Simulation summary

With MS1, we obtain for the (100) surface of SrPd2Bi (Pna21) (11.6 Å film) a near-Fermi-level density of states (DOS, window half-width ≈ 0.2 eV) of 0.302 states/eV per atom. With r2SCAN, we obtain for Ga$_{B}$ in Ca$_{3}$Pd$_{9}$B$_{2}$Ge (P$\bar{3}$m1) (1 of 4 replaced) a unit-cell edge length a of 5.764 Å, a unit-cell edge length c of 9.291 Å, an average distance from the impurity site to the 6 nearest atoms of 2.504 Å and a change in average atomic volume of 4.793 %. With PBEsol, we obtain for the (100) face of Rh$_{3}$Pt$_{7}$ intermetallic (C2/m) (6.9 Å thick layer) a γ$_{surf}$ of 2.45 J m-2. Calculations on the (100) surface of Sc3SiSe2 (Immm) (7.6 Å film) with PBEsol yield an electron work function of 3.70 eV. With MGGAC, we obtain for LiNbCoAl (F-43m) a theoretical E$_{gap}$ of 0.75 eV. With HSEsol, we obtain for a slab model of the (10$\bar{1}$0) surface of lithium lanthanum arsenide Li$_{3}$LaAs$_{2}$ (thickness ~11 Å, Na replacing the outermost Li atoms) an E$_{vac}$ − E$_{CBM}$ of 2.68 eV. With r2SCAN+SOC, we obtain for a neutral Ge interstitial in SnGe3Si6 (I-4m2) (30-atom cell, from the pure elements) (remark: doubtful: it includes the strain energy of another functional's geometry) an E$_{f}$ of 3.91 eV. With SCAN, we obtain for a 2D slab of Ge$_{2}$SeTe (Pmc2$_{1}$) (2 ML) (remark: doubtful: the cells may differ in a second way, such as a distortion that only some of them made, so their differences needn't come from the stated change) an E$_{vac}$ − E$_{CBM}$ of 3.76 eV. Calculations on PtAgCu$_{2}$ intermetallic (P4/mmm) with r2SCAN yield a near-Fermi-level density of states (DOS, window half-width ≈ 0.4 eV) of 0.374 states/eV per atom. With r2SCAN, we obtain for V$_{Ge}$ (q = 0) (next to 2 Hf, 3 Pd and 4 Sc) in scandium hafnium palladium germanide Sc$_{2}$HfPd$_{3}$Ge$_{3}$ (Amm2) (pure-element reservoirs, 36-atom supercell) an E$_{f}$ of 3.02 eV. Calculations on Ir$_{Sn}$ in strontium orthostannate (Sr$_{2}$SnO$_{4}$) (P4$_{2}$/ncm) (1 of 4 replaced) with HSE06 yield a unit-cell edge length a of 5.733 Å, a unit-cell edge length c of 12.43 Å, an average distance from the impurity site to the 6 nearest atoms of 2.011 Å and a change in average atomic volume of -1.631 %. With r2SCAN, we obtain for Te$_{P}$ in tungsten phosphide W$_{3}$P (C2) (1 of 8 replaced) an energy of substitution of 4.75 eV. With PBEsol, we obtain for RhCo$_{8}$ intermetallic (I4/mmm) a ΔE$_{f}$ of 0.04 eV per atom. Calculations on the (010) face of gold indium antimonide Au$_{6}$In$_{3}$Sb$_{2}$ (P2$_{1}$/c) (11.3 Å thick layer) with TM (remark: doubtful) yield a near-Fermi-level density of states (DOS, window half-width ≈ 0.2 eV) of 0.324 states/eV per atom. Calculations on In$_{2}$Al$_{2}$N$_{3}$P(11$\bar{2}$0) (P3m1) (6.8 Å thick layer) with r2SCAN yield a γ$_{surf}$ of 0.49 J m-2. With PBEsol, we obtain for ZnHg$_{2}$SSe$_{2}$ (Cmc2$_{1}$) a bulk modulus K of 58 GPa. With HSE06, we obtain for the (010) face of rubidium titanium fluoride Rb$_{2}$TiF$_{5}$ (Immm) (9.5 Å thick layer) (remark: doubtful: it includes the strain energy of another functional's geometry) a γ$_{surf}$ of 0.50 J m-2. Calculations on the (110) face of Ru$_{4}$FeIr$_{4}$ intermetallic (I4/mmm) (11.3 Å thick layer) with r2SCAN+rVV10 yield an electron work function of 5.22 eV. Calculations on V$_{Ag}$ (q = 0) (site 3 of 3) in Ag$_{3}$In intermetallic (C2/m) (supercell size: 32 atoms) with r2SCAN yield an average nearest-neighbor outward relaxation at the defect site of -0.039 Å and a maximum atomic displacement in the host lattice of 0.112 Å. With PET-OMAD-S+D3(BJ) (machine-learned potential), we obtain for Sn$_{Sb}$ in In$_{3}$SbTe$_{6}$ (P2$_{1}$/m) (1 of 4 replaced) an energy of substitution of -0.34 eV. With r2SCAN+rVV10, we obtain for La substituting for W in 2H-WS2 (P63/mmc) (1 in 8) (remark: doubtful: the moment doesn't fit the electron count, so bands are partly filled on this k-mesh) a total spin moment m$_{s}$ of the cell of 2.875 μB and a largest single-site spin moment (m$_{max}$) of 0.427 μB. With HSE06, we obtain for Mn$_{Cr}$ (site 1 of 2) in calcium chromium hafnium oxide CaCr$_{2}$HfO$_{6}$ (R3) (1 of 8 replaced) a theoretical HOMO-LUMO gap of 2.470 eV, a total spin moment m$_{s}$ of the cell of 1 μB and a largest single-site spin moment (m$_{max}$) of 3.450 μB. With PET-MAD-S 1.6 (machine-learned potential), we obtain for GaB$_{2}$P$_{2}$Sb (P3m1) a lowest optical-branch frequency at the BZ center (negative for an imaginary mode) of 88.83 1/cm. With PBEsol, we obtain for a neutral O vacancy in Fe4Cu3CdO12 (Im-3) (40-atom cell, from the pure elements) (remark: doubtful) an E$_{f}$ of 2.43 eV. With rVV10, we obtain for germanium telluride (GeTe) (C2/m) a density of 5.135 g/cm^3, an average nearest-neighbor distance of 2.634 Å and a mean bond length at the Ge site for 4-fold coordination of 2.640 Å. Measurements on GeTe (R3m) find a density of 6.2 g/cm³. With r2SCAN+D3(BJ)+SOC, we obtain for Cu$_{Pd}$ (site 4 of 4) in Y$_{3}$Pd$_{8}$Au intermetallic (Cm) (1 of 24 replaced) (remark: doubtful: it includes the strain energy of another functional's geometry) an energy of substitution of 0.24 eV. With LDA, we obtain for O$_{N}$ (site 1 of 3) in Zr$_{7}$C$_{2}$N$_{5}$ (P$\bar{1}$) (1 of 10 replaced) (remark: doubtful: it includes the strain energy of another functional's geometry) an energy of substitution of -1.54 eV. With PBEsol, we obtain for the (100) face of TaCo$_{2}$Al$_{5}$ intermetallic (I4/mmm) (5.8 Å thick layer) a near-Fermi-level density of states (DOS, window half-width ≈ 0.2 eV) of 0.683 states/eV per atom and a largest single-site spin moment (m$_{max}$) of 0.559 μB. Calculations on Ag$_{6}$SnSO$_{8}$ (I4$_{1}$/amd) with MACE-MPA-0 (machine-learned potential) yield a bulk modulus K of 54 GPa. Calculations on a 2D slab of indium gallium selenide InGa$_{3}$Se$_{4}$ (P2/m) (2 ML) with HSE06+D3 yield an E$_{vac}$ − E$_{CBM}$ of 3.80 eV. Calculations on Ba$_{2}$ScBiO$_{2}$Te$_{3}$ (Cm) with SevenNet-0 (machine-learned potential) yield a bulk modulus K of 28 GPa. Calculations on V$_{In}$ (q = 0) (next to 4 Ca and 8 In) in Ca$_{2}$AgIn$_{5}$ intermetallic (I4/mmm) (pure-element reservoirs, 32-atom supercell) with PBEsol yield an E$_{f}$ of 0.98 eV.